Calculated properties

Calculations on the (100) MoGe₂ surface (Pnma, No. 62) (12.6 Å thin film) with optB86b-vdW yield a work function Φ of 4.92 eV. Calculations on the (111) Mn surface (Fm3̄m, No. 225) (14.0 Å thin film) with DFT (LDA) (remark: doubtful) yield a work function Φ of 5.33 eV. Measurements on Mn (I-43m) find a work function of 4.1 eV (photoelectric). Calculations on the (001) WCr₂Si₆ surface (C222, No. 21) (6.4 Å thin film) with DFT (PBEsol) (remark: doubtful) yield a work function Φ of 4.45 eV. Calculations on a (110) film of TaNb3 (about 12 Å thick, with Au for the outermost Nb) with DFT (PBE) yield a work function Φ of 4.61 eV. With WC, we obtain for the (010) ordered PtGe₀.₅Si₀.₅ surface (Pmc2₁, No. 26) (18.1 Å thin film) a work function Φ of 4.68 eV. Calculations on the (101̄1) 3R-CaSi₂ surface (R3̄m, No. 166) (16.1 Å thin film) with WC yield a work function Φ of 3.86 eV. Calculations on the (100) Pt₂Si surface (I4/mmm, No. 139) (9.8 Å thin film) with DFT (PBE) yield a work function Φ of 5.19 eV. In experiments on Pt2Si (I4/mmm), the work function is 5.6 eV. Calculations on the (100) Ni₂Al₅ surface (C2/m, No. 12) (13.3 Å thin film) with DFT (r2SCAN) yield a work function Φ of 4.05 eV.